{"compound": "N dangling bond (backed by three Ga) with S in place of the N near the interface of Al2SiO5 on GaN(0001)", "system": "in the GaN, 1.2 Å away from interface 2 with Al2SiO5, nitrogen face (000-1)", "method": "HSE06", "remark": "one site in one model; not checked against measurements", "passivation reaction energy (negative if exothermic) exchanging atoms with orthorhombic S8 and N2 molecules (Fermi level at mid-gap of GaN) [eV]": -1.81}